Calculated properties

Formula & Case & Method & Remark & Result \\
\hline
amorphous Al₂O₃ surface bearing 7.2 OH groups per nm² & reaction [C3H4F3S]* + MoCl5 → Cl* + [C3H4F3S]MoCl4 at a full inhibitor layer of CF3C2H4SH (bound by CF3C2H4SH + OH* → C3H4SF3* + H2O; 2.7 per nm²), less one molecule per cell,, surface cell area 1.11 nm², p = 10 Pa & transition-state theory on r²SCAN+rVV10 & not checked against measurements; from a constrained structure, not a true saddle; one patch of a glass that a learned potential made; the products lie above the transition state; the slab has a lower form; with estimated vibrations & Arrhenius activation energy at 400 °C, relative to the adsorbed state 0.62 eV; log10 of the frequency factor for reaction of the adsorbed molecule in s⁻¹ at 400 °C 13.2; log10(k/s⁻¹) from the adsorbed state at 400 °C 8.5; log10 of the reaction probability per impingement at T = 400 °C 0.0 \\
aqueous-phase conversion of [Hf(OH)₅(H₂O)]⁻ to [Hf(OH)₆]²⁻ with release of H⁺ & - & r²SCAN-D4/SMD//B3LYP-D4 with 12 explicit outer waters & the same calculation in ωB97M-V/SMD missed its lab check; the method's mean absolute error on like measurements is 2.6 log units; a structure keeps a stray imaginary mode & −log Ka at 25 °C 8.3 \\
amorphous-state AlOF & ligand transfer F* + Al(CH3)3 → CH3* + AlF(CH3)2, which hands CH3 to a top Al atom (originally bonded to 4 F and 2 O), in-plane supercell area: 1.39 nm2 & ωB97M-V//r²SCAN+rVV10 & not checked against measurements; one site of one small amorphous model; the starting site has a lower form & E_ads before reaction (negative = bound) -1.45 eV; net reaction energy including product desorption, relative to the separated reactants 0.14 eV \\
dangling bond on Si back-bonded to one Ge, one O and one Si near the interface between SiO₂ and Si₀.₅Ge₀.₅(001) strained to the Si lattice & 0.7 Å into the Si0.5Ge0.5 from interface 2, total charge +1, reaction: among the atoms of Si-H + H in a bond of the channel, a step that breaks Si-H and Si-H and forms Si-Si and H-H & HISS + transition-state theory with a kT/h prefactor & one path at one site in one model; a more direct path may be much lower; the H2 is bound to the site; the same calculation in HSE06 missed its lab check & log10 of the ZPE-corrected forward rate constant in s⁻¹ at 125 °C -2.0; log10 of the ZPE-corrected forward rate constant in s⁻¹ at 400 °C 4.3; log10(k_rev/s⁻¹) with zero-point energy correction at 125 °C 3.6; log10(k_rev/s⁻¹) with zero-point energy correction at 400 °C 7.7 \\